compound & system & functional & remark & result \\
\hline
P-doped silica glass (PSG, atomic P/Si = 1/8, Si₃₂P₄O₇₄ supercell) & reaction P-O + H2 → P-H + H-O of one molecule with one P-O bond, at one 1.58 Å bond picked for a low product, with the attacked P bonded to 4 O, and the leaving O to 1 P and 1 Si at an angle of 147° to the bond, before the molecule comes & r²SCAN+rVV10 & the glass is a bond-switching model & Bader charge on the attacked P atom 3.76 e; Bader charge on the leaving O atom -1.60 e \\
BPSG with an atomic ratio B:P:Si = 3:2:14 (modeled as Si₂₈B₆P₄O₇₅) & reaction P-O + HF → P-F + H-O of one molecule with one P-O bond, at one 1.56 Å bond picked for a low transition state, with the attacked P bonded to 4 O, and the leaving O to 1 P and 1 Si at an angle of 147° to the bond, in the product & r²SCAN+rVV10 & the glass is a bond-switching model & Bader charge on the attacked P atom 3.80 e; Bader charge on the leaving O atom -1.53 e; partial charge (Bader) on the molecule's F -0.81 e; Bader charge of the transferred hydrogen 0.70 e \\